Sn8GaN4 [I4/m] | MACE-MPA-0 (machine-learned potential) | heat of formation 0.24 eV/atom
MoMn2Ga [Fm-3m, #225] | MACE-MPA-0 (machine-learned potential) | heat of formation -0.15 eV/atom
CSi5 [R32, #155], (0001)-plane biaxial strain: +1%, cell clamped out of plane | N12 | total energy per atom referenced to zero strain 2.655 meV atom⁻¹ | direction-averaged in-plane stress σip (positive for tension) 2.880 GPa
C3NH5Cl, 2D sheet | mBEEF (remark: doubtful) | hole effective mass (harmonic mean over directions) 2.885 m0
Sc5Cu4Al [P4/mmm, #123], uniaxially strained by +4.5% along [100] | HISS | D(E) averaged from about 0.2 eV below to about 0.2 eV above EF 0.496 states/eV per atom
Y3Os2Au [P4/mmm, #123] | GGA-PBEsol | C33 158.1 GPa | C44 52.70 GPa | ν (Hill average) 0.320 | polycrystalline longitudinal elastic wave velocity vl 4.013 km s⁻¹ | polycrystalline transverse sound velocity 2.067 km s⁻¹ | elastic Debye temperature θD 253.2 K
Au2Ag3 [I4/mmm] | MS-PBEl | calculated band gap Eg 0.00 eV
ZrTaMo6 [Amm2, #38] | GGA-PBEsol | calculated band gap Eg 0.00 eV
InCuGaF6 [P312, #149] | PET-MAD-S 1.6 (machine-learned potential) | C44 24.82 GPa | ν (Hill average) 0.380 | polycrystalline longitudinal elastic wave velocity vl 3.912 km s⁻¹ | polycrystalline transverse sound velocity 1.720 km s⁻¹ | elastic Debye temperature θD 241.5 K
NiPtBi2O8 [P2/m] | HSE | magnetic moment per atom 0.16 μB per atom
CsSnBr3 [P4/mbm, #127] | WC | calculated band gap Eg 0.61 eV
Sr5Ag [P4/mmm, #123], (100) plane strained biaxially by -2% | HISS | D(E) averaged from about 0.2 eV below to about 0.2 eV above EF 0.885 states/eV per atom | total energy per atom referenced to zero strain 3.848 meV atom⁻¹ | direction-averaged in-plane stress σip (positive for tension) -0.696 GPa